{"compound": "KB₂SbO₆", "space_group": "R-3, rhombohedral", "method": "RPA@r²SCAN", "formation energy [eV per atom]": -2.23}